Calculated properties

| crystal | space group | system | functional | remark | result |
|---|---|---|---|---|---|
| lone copper adatom at a close-packed step on Cu(100) whose edge has manganese in every second site | - | - | RPBE | the added element's arrangement is assumed | E(step foot) − E(terrace) -0.369 eV |
| the aqueous reaction H2O2 + SiH(SiH3)2(OSiH3) → H2O + Si(OH)(SiH3)2(OSiH3) | - | undissociated molecules at 1 mol/L in pure water, no explicit solvent | DLPNO-CCSD(T)/CBS//B3LYP-D4 plus ωB97M-V/SMD solvation | checked against only a few measurements | free energy of reaction ΔGr (T = 25 °C) -441.8 kJ mol⁻¹ |
| Zn adatom on free-standing 1H-MoSe2 monolayer with a MoSe_3 vacancy cut from the upper face, one Mo removed with three of its Se neighbours | - | - | rev-vdW-DF2 on r2SCAN+rVV10 geometries | not checked against measurements; leaving the opening costs more | permeation barrier through the sheet from the upper side, relative to the adsorption site where the atom lands 0.21 eV; through-layer migration barrier for an atom landing on the lower face, relative to its landing site 0.09 eV |
| hafnium(IV) oxide | Pca2_1 | missing Hf atom (v_Hf), charge -3, spin 1/2, about C1 symmetry, nucleus: O with 4 Hf at 2.16 to 2.27 Å and 1 O at 2.20 Å, 2.2 Å from the atom with the most spin | hybrid DFT (HSE06) | this charge is never the stable one; the electron may be partly the host's own | Fermi contact hyperfine coupling a_iso of ¹⁷O -53.8 MHz; ¹⁷O axial hyperfine parameter b with A∥ = a + 2b -29.7 MHz; electric quadrupole interaction constant eQV_zz/h of O-17 -2.37 MHz; asymmetry of the EFG tensor 0.65; Voronoi spin population of the atom 0.173 electrons; site-projected net spin of s character (PAW sphere) 0.008 electrons |
| free-standing Hf0.5Zr0.5O2 slab (parent phase: monoclinic P21/c, orientation: (011), cation layers: 8) | - | Hf and Zr in alternate planes, with 1 H2O taken up on each face per 38 Å² cell | r2SCAN+rVV10 | not checked against measurements; sensitive to the arrangement of H; the k-mesh can miss a band edge | ionisation energy I (mean of top and bottom faces) 6.17 eV; electron affinity averaged over both surfaces 1.79 eV; calculated energy band gap (counting any surface states) 4.38 eV |
| elemental silicon-I | - | Pb at a substitutional site (Pb_Si), neutral | PBEsol (partly with r2SCAN force constants) + T-matrix and Boltzmann transport | the same calculation in r2SCAN missed its lab check | defect concentration nd that lowers κL by 10% at room temperature 1.2e+18 cm⁻³; defect concentration nd that lowers κL by 50% at room temperature 5.1e+19 cm⁻³ |
| rock-salt titanium(III) nitride | - | defect pair of a missing N atom and N-site P (v_N–P_N), in the lowest form on its migration path | DFT (r2SCAN) | a rival form or path lies close; not checked against measurements | trace of the relaxation volume tensor 11.3 Å3 |
| bare ruthenium(0001) | - | reaction [C6H13S]* + Ru(EtCp)2 → EtCp* + [C6H13S]Ru(EtCp) (Ru(EtCp)2 = bis(ethylcyclopentadienyl)ruthenium) at a full inhibitor layer of hexanethiol (bound by HexSH → C6H13S* + ½ H2; 5.7 per nm²), less one molecule per cell,, 1.57 nm² cell, gas at 10 Pa | transition-state theory on r2SCAN+rVV10 | not checked against measurements; an inhibitor lifts off the surface, over an unknown barrier; from a constrained structure, not a true saddle; includes a rearrangement of the surface; the top may be a constrained point on the way into the layer; with estimated vibrations | log10 of the pre-exponential factor for the reaction from the adsorbed state in s⁻¹ at 250 °C 12.8; lg(k/s⁻¹) for the reaction starting from the adsorbed state, 250 °C -18.6 |
| gas-phase reaction Si(tBu)4 → SiH(tBu)3 + Me2C=CH2 | - | - | r2SCAN-D4//PBE0-D3(BJ) | not checked against measurements | ΔH‡_298K for a single step 358.3 kJ mol⁻¹ |
| reaction Al(acac)Cl* → AlCl* + acac* on Al-terminated RuAl(100) | - | acac: acetylacetonate | rev-vdW-DF2 | this method missed its lab check | ETS − EIS, with the adsorbed reactant as initial state 1.90 eV |
| amorphous Al2O3/amorphous InGaZn4O7 heterostructure | - | Al atom (bonded to 4 O at 1.70 to 1.89 Å; 0.7 Å into the amorphous InGaZn4O7 from the interface) in a stack | PBEsol ΔSCF on HSE06 geometries | atoms' shifts narrowly missed their lab check; one small model of the interface; the frozen core made Al's shifts 12% off in test molecules; includes this model's interface dipole | Al 2p XPS peak shift towards higher binding energy from the average position inside the amorphous Al2O3 -0.18 eV; initial-state component of the aluminum 2p chemical shift from the mean peak position inside the amorphous Al2O3 0.06 eV; final-state contribution to the Al 2p core-level shift relative to the mean line inside the amorphous Al2O3 -0.24 eV |
| layer of adsorbed C5H5 on the Al/Ir-terminated IrAl(110) slab | - | 1.79 nm² cell | optB88-vdW//rev-vdW-DF2 | not checked against measurements; lies above a mixture of thinner and denser layers in rev-vdW-DF2 | E_form per adsorbate (mean, 3.4 nm⁻², reference states CH4(g), H2(g)) 5.16 eV |
| low-density a-InGaZnO4 (ρ = 5.53 g/cm³) | - | O atom (neighbours Ga at 1.90 Å (which has 4 O), Ga at 1.94 Å (5 O), Zn at 1.99 Å (4 O), In at 2.24 Å (6 O)), defect-free, quenched sample 1, 1 eV broadening, energy scale calibrated to ZnO's measured peak | LAK with a full core hole on r2SCAN geometries | not checked against measurements; a learned potential made the glass | X-ray absorption cross section at the single peak of the oxygen K edge 1.05 Mb |
| orthorhombic (oIII, Pca2_1) HfO2 with 6.25% of its oxygen sites left vacant without charge compensation | - | stress-free, Hf32O60 cell | DFT (r2SCAN) | not checked against measurements | mean static dielectric constant at fixed strain 22.4; one third of the trace of the optical dielectric tensor 5.74; ε11^S (static, a = long axis) 20.9; static dielectric tensor component ε22 at constant strain 24.2; static relative permittivity εr along the polar c-axis at constant strain 22.2 |
| dissociation step CH2C(ad) → CH2(ad) + C(ad) on RhSi(011) with silicon termination (MnP-type unit cell with b < a < c) | - | - | rev-vdW-DF2 | - | transition-state C–C bond length for the bond being broken 2.15 Å; magnitude of the imaginary frequency at the transition state in the rigid-slab approximation 374 cm-1; transition-state net Bader charge of the adsorbate -1.64 e; ZPE correction to Ea,fwd -0.08 eV |
| gold | Fm-3m | isolated 0.44 nm thick (110) slab, 3 atomic layers, 300 K, current along [001] | PBEsol + non-self-consistent spin-orbit coupling on rescaled r2SCAN geometries | not checked against measurements | ballistic conductance per unit width 4.63 G₀/nm; ballistic Landauer conductance per cross-sectional area G/A 0.829 ×10¹⁵ S/m²; (G_bal/A)/(G_bal/A)_bulk 0.938; (σ/τ)/(σ/τ)_bulk at equal constant τ 0.718 |
| clean (110) surface of tungsten | - | surface W atom (bonded to 10 W, and to Cl of the adsorbate; level with the adsorbate-free surface's top heavy atom; one of 2 alike) beside reacted MoO2Cl2 (split into ClMoO2 (on W) and Cl (on W)), coverage 0.88 per nm² | PBEsol ΔSCF on r2SCAN+rVV10 geometries | its lab check passed, but had no case like this; other products may be lower | EB(W 4f7/2) (EF = 0, calibrated to one experimental line) 31.23 eV; W 4f7/2 binding energy shift relative to the substrate peak -0.16 eV |
| an O vacancy with added F near the interface of amorphous HfO2 on amorphous InGaZn4O7 | - | 1.0 Å into the amorphous HfO2 from interface 1 | DFT (r2SCAN) | one site in one model; the defect moves or rebonds away from this site; a lower structure may be missing; not checked against measurements | binding energy of F relative to a free F atom (positive if bound), Fermi level at the VBM of amorphous InGaZn4O7 2.98 eV; Eb(F) at EF = midgap of a-InGaZn4O7 (vs. free F atom, Eb > 0 means bound) 3.64 eV; binding energy of F relative to a free F atom (positive if bound), Fermi level at the CBM of amorphous InGaZn4O7 4.30 eV |
| Ga2O3 in the amorphous state | - | O atom (bonded to 3 Ga at 1.83 to 1.99 Å) (the highest in coupling of 3 such), defect-free, quenched sample 2 | DFT (r2SCAN) | such values missed their lab check; a learned potential made the glass | C_Q (e²qQ/h) of ¹⁷O 6.96 MHz; asymmetry ηQ of the quadrupole coupling tensor 0.31 |
| (0001)-oriented wurtzite-phase ZnO, surface-hydroxylated to 5.6 bridging OH groups/nm² | - | Cl atom (in Cl3Zr; bonded to Zr, and to Zn of the surface; one of 2 alike) of the adsorbed product of the step O-H* + ZrCl4 → O-ZrCl3* + HCl, coverage 0.92 per nm² | HSE06 ΔSCF on r2SCAN+rVV10 geometries | not checked against measurements; the slab has an unscreened polarization field; the product may have lower forms | Cl 2p3/2 core-electron binding energy shift (ΔCEBE) relative to Cl bound to Zr in an isolated ZrCl4 molecule -4.16 eV |
| gaseous TaHF⁻ | - | triplet, anion of: fluorohydridotantalum | ωB97M-V//ωB97X-D3(BJ) | the singlet is spin-contaminated, so the true gap is probably about twice this | Eel(S = 0) − Eel(S = 1) 0.33 eV |
| zirconium(IV) oxide | P4_2/nmc | Zr-site C (C_Zr) | DFT (r2SCAN) | - | carbon Bader net charge at a total defect charge of +4 2.36 e; carbon Bader net charge at a total defect charge of +2 2.35 e; carbon Bader net charge at a total defect charge of 0 2.33 e; carbon Bader net charge at a total defect charge of -4 0.16 e |
| an isolated pair of neutral Li and V atoms | - | lowest electronic state found, relative to the separate atoms | scalar-relativistic Hartree-Fock | not checked against measurements | two-body interaction energy at 0.07 Å separation 8786.6 eV; two-body interaction energy at 0.1 Å separation 5203.9 eV; two-body interaction energy at 0.125 Å separation 3673.2 eV; two-body interaction energy at 0.15 Å separation 2728.4 eV; two-body interaction energy at 0.2 Å separation 1644.9 eV; two-body interaction energy at 0.25 Å separation 1052.8 eV |
| orthorhombic Pca2₁ Hf0.5Zr0.5O2 | - | (001) film at -1% biaxial strain, one quasi-random Hf16Zr16O64 cell | DFT (LDA) | not checked against measurements | mean static dielectric constant at fixed strain 22.0; static dielectric constant normal to the film at fixed strain 22.6; one third of the trace of the optical dielectric tensor 5.33; ε11^S (static, a = long axis) 19.4; static dielectric tensor component ε22 at constant strain 23.9; static relative permittivity εr along the polar c-axis at constant strain 22.6 |
| the first transition state in the aqueous cleavage of the Si-O bond of Si(OSi(OH)3)F2-OSi(OH)3 (a cluster model of SiO2) by F⁻ | - | 3 further explicit waters, etchant at 1 mol/L, associative path; at this point: Si-F forms | ωB97M-V/SMD//B3LYP-D4 | - | Wiberg bond order between the central Si and the leaving O 0.74; intrinsic atomic orbital partial charge on the central silicon atom 2.03 e; IAO partial charge of the leaving oxygen atom -1.02 e; Si-F Wiberg bond order (forming bond) 0.19 |
| unimolecular decomposition CF3I⁻ → F + CF2I⁻ in vacuum | - | - | ωB97M-V//ωB97X-D3(BJ) | not checked against measurements | E_diss at 0 K 3.81 eV |
| RhAl/Al0.67Sc0.33N/RhAl stack in short circuit ((0001)-oriented wurtzite film, Al-terminated (001) electrodes) | - | 8 cation planes thick, ordered alloy with zigzag chains of the rarer cation, CsCl-type RhAl strained to fit the film, abrupt single-domain model | HSE06 band edges on the r2SCAN+rVV10 line-up | this method missed its lab check; the electrode is strained by up to 5.3% | Schottky barrier for electrons ΦBn (P away from the contact) 0.76 eV; Schottky barrier for electrons ΦBn (P toward the contact) 1.88 eV; hole barrier Φh at the interface with negative bound polarization charge 3.59 eV; hole injection barrier at the electrode to which the polarization points 2.47 eV |
| amorphous In-Ga-Zn oxide (In:Ga:Zn = 1:1:2) | - | O atom (bonded to 1 In, 2 Ga and 1 Zn at 1.86 to 2.39 Å), defect-free, quenched sample 1 | r2SCAN with semicore states | such values missed their lab check; a learned potential made the glass | C_Q (e²qQ/h) of ¹⁷O -2.72 MHz |
| SrTiO3 perovskite | - | (110) film clamped to the lattice of SrVO3, space group Imma, pseudocubic axes a ≤ b | DFT (LDA) | not checked against measurements | a-axis lattice constant 3.846 Å; cell length b 3.847 Å; lattice parameter c 3.776 Å; unit-cell volume per formula unit (V/Z) 55.83 Å3; average cation–anion–cation bond angle between linked octahedra 168.0 °; maximum absolute deviation of the lattice angles α, β, γ from 90° 2.1 ° |
| methylated amorphous SiO2 as a model for SiOCH, with 2.8 Si–CH3 nm⁻² and 1.4 OH nm⁻² | - | reaction O-H* + AlEt3 → O-AlEt2* + C2H6 (AlEt3 = triethylaluminium) at a full inhibitor layer of (dimethylamino)trimethylsilane (bound by SiMe3(NMe2) + H* → SiC3H9* + C2H7N; 0.7 per nm²), 1.45 nm² cell | optB88-vdW//r2SCAN+rVV10 | not checked against measurements; one patch of a glass that a learned potential made; the slab may have a lower form | ΔETS (vs. separated reactants) 0.39 eV; barrier height measured from the adsorbed state 1.32 eV; inhibitor-induced shift in transition-state energy (inhibited minus uninhibited surface, each at its best site) 1.31 eV; reaction energy to the adsorbed products, relative to the separated reactants -1.91 eV; ΔE, separated reactants → separated products -1.45 eV |
| Cl/β-Si3N4(10-10) (1.5 adatoms per nm² on the initially bare surface) | - | reaction Cl(g) → Cl(surface), 1.32 nm² cell | RPBE//r2SCAN+rVV10 | not checked against measurements; a rebuilt layer, which a real surface needn't reach | integral reaction energy at this coverage, averaged from zero coverage -4.28 eV |
| Mn-doped Σ5 (210)[001] symmetric tilt grain boundary in bcc Mo | - | substituting for Mo, 1.13 solute atoms per nm² | r2SCAN + Landauer transport | this method missed its lab check on pure metals' clean boundaries; what a magnetic solute adds depends strongly on the functional; the functionals differ on the solute's moment; may not be converged | RA_doped − RA_clean -0.028 fΩ m²; area-specific resistance 0.918 fΩ m²; average probability of electron reflection 52.7 %; G/A (Landauer) 0.5736 ×10¹⁵ S/m² |